Computed values

LaFe2Al [Pmma, orthorhombic] by r2SCAN + SOC -> MAE density 0.047 MJ/m³, magneto-crystalline anisotropy energy E_MCA 0.011 meV per magnetic atom
ScCo2B4 [Immm, orthorhombic] by r2SCAN + SOC -> MAE density 0.61 MJ/m³, magneto-crystalline anisotropy energy E_MCA 0.12 meV per magnetic atom
Mn4Co3Rh [I4/mmm, tetragonal] by r2SCAN + SOC -> MAE density -0.21 MJ/m³, magneto-crystalline anisotropy energy E_MCA -0.018 meV per magnetic atom
Y3Fe2Co7 [R-3m, rhombohedral] by r2SCAN + SOC -> MAE density -0.097 MJ/m³, magneto-crystalline anisotropy energy E_MCA -0.012 meV per magnetic atom